Computed values

Formula	Space group	System	Theory	Remark	Result
HgMgP₄Si₂	I-4	conduction electrons	HSE06+SOC	-	highest power factor over relaxation time (300 K) 13 ×10¹⁰ W/(m K² s); highest power factor over relaxation time (600 K) 41 ×10¹⁰ W/(m K² s); highest power factor over relaxation time (900 K) 77 ×10¹⁰ W/(m K² s)
Ba3AsN	P63/mmc	holes	r2SCAN+SOC	The undoped crystal's own electrons and holes change the coefficient by 10 μV/K or more up to 10¹⁸ per cm³ at 900 K, and the second set's often at heavier doping and lower temperature too. Those values hang on the gap, and on giving electrons and holes the same relaxation time. r2SCAN usually makes a gap too narrow. HSE06 gives these bands a gap of 1.40 eV	highest power factor over relaxation time (with a coefficient of at least 100 microvolt per K, 300 K) 2.3 ×10¹⁰ W/(m K² s)